Simulation summary

Formula  Symmetry  System  Functional  Remark  Result
TiNb  Cmmm  -  PBE  -  density of states within about 0.2 eV of the Fermi energy 1.726 states/eV per atom; average Fermi velocity 3.569 10⁵ m/s
bcc iron(001) surface  Im-3m  t_film = 21.3 Å  PBE  -  density of states within about 0.2 eV of the Fermi energy 1.045 states/eV per atom; spin polarisation near the Fermi level 12.18 %; largest on-site spin moment 2.977 μB
NiZn  -  (110) film, about 12 Å thick, with Li for the outermost Zn  PBE  doubtful  density of states within about 0.2 eV of the Fermi energy 0.504 states/eV per atom
NbTa2CN2(010) surface  Amm2  t_film = 13.7 Å  PBEsol  -  density of states within about 0.2 eV of the Fermi energy 0.417 states/eV per atom
RuW(11-20) surface  R-3m  t_film = 5.5 Å  r²SCAN+SOC  -  density of states within about 0.2 eV of the Fermi energy 1.047 states/eV per atom
ZrHf2Se4Te2  C2/m  sheet, 2 monolayers  LDA  doubtful  density of states within about 0.2 eV of the Fermi energy 0.161 states/eV per atom
titanium disulfide  P-3m1  sheet, 1 monolayer  LDA  doubtful  density of states within about 0.2 eV of the Fermi energy 0.175 states/eV per atom
ZrNiSi2  Pmn21  (100) surface, 7.7 Å film  PBE  -  density of states within about 0.2 eV of the Fermi energy 0.338 states/eV per atom
hcp iridium(10-10) surface  P63/mmc  t_film = 7.1 Å  r2SCAN  -  density of states within about 0.2 eV of the Fermi energy 1.266 states/eV per atom
ZnPtZr4(100) surface  C2/m  t_film = 5.4 Å  LDA  -  density of states within about 0.2 eV of the Fermi energy 1.394 states/eV per atom
PdNiSi2  Pmn21  (010) surface, 5.4 Å film  r2SCAN  -  density of states within about 0.2 eV of the Fermi energy 0.645 states/eV per atom
W3Ge2Si4(100) surface  C2/m  t_film = 17.9 Å  r²SCAN+SOC  -  density of states within about 0.2 eV of the Fermi energy 0.243 states/eV per atom
B2CTe  R3m  sheet, 1 monolayer  LDA  -  density of states within about 0.2 eV of the Fermi energy 0.168 states/eV per atom
alpha-calcium(110) surface  -  t_film = 17.4 Å  PBEsol  -  density of states within about 0.2 eV of the Fermi energy 1.347 states/eV per atom
NiHfGeSi(100) surface  Pmn21  t_film = 5.8 Å  PBEsol  -  density of states within about 0.2 eV of the Fermi energy 0.591 states/eV per atom
bcc indium(001) surface  -  t_film = 5.6 Å  r2SCAN  -  density of states within about 0.2 eV of the Fermi energy 0.555 states/eV per atom
orthorhombic chromium monoboride(001) surface  -  t_film = 15.9 Å  PBEsol  -  density of states within about 0.2 eV of the Fermi energy 0.711 states/eV per atom; spin polarisation near the Fermi level 5.03 %
CuTh2(101) surface  I4/mcm  t_film = 4.4 Å  r²SCAN+D3(BJ)  -  density of states within about 0.2 eV of the Fermi energy 1.043 states/eV per atom
SnZnTi2  Pmmm  -  PBEsol  -  density of states within about 0.2 eV of the Fermi energy 0.764 states/eV per atom
MnP-type platinum monogermanide(010) surface  -  t_film = 5.5 Å  revPBE  -  density of states within about 0.2 eV of the Fermi energy 0.482 states/eV per atom
copper(001) surface  -  t_film = 14.3 Å  revPBE  -  density of states within about 0.2 eV of the Fermi energy 0.282 states/eV per atom
In2BiTe3  P-3m1  (10-10) surface, 3.8 Å film  PBEsol  doubtful  density of states within about 0.2 eV of the Fermi energy 0.436 states/eV per atom
Ni2LaSi(11-20) surface  R-3m  t_film = 4.0 Å  r2SCAN  -  density of states within about 0.2 eV of the Fermi energy 0.853 states/eV per atom
Al2Pd(311) surface  Fm-3m  t_film = 7.1 Å  LDA  -  density of states within about 0.2 eV of the Fermi energy 0.459 states/eV per atom